First-principles data

| Crystal | Symmetry | Theory | Bulk resistivity × MFP, basal plane [10⁻¹⁶ Ω m²] | ρλ figure of merit for c-axis transport [10⁻¹⁶ Ω m²] |
|---|---|---|---|---|
| tetragonal CuAl | P4/nmm, No. 129 | PBE | 7.034 | 7.966 |
| hexagonal AlAg | P-6m2, No. 187 | PBEsol | 12.79 | 11.86 |
| kotulskite (PdTe) | P63/mmc | PBEsol | 11.56 | 6.884 |
| ε-ZrH2 | I4/mmm | BLYP | 20.12 | 18.38 |
| tetragonal Ga3Zr | I4/mmm, No. 139 | PBEsol | 14.83 | 16.34 |
| trigonal MoTiN | P3m1, No. 156 | PBEsol | 11.70 | 10.67 |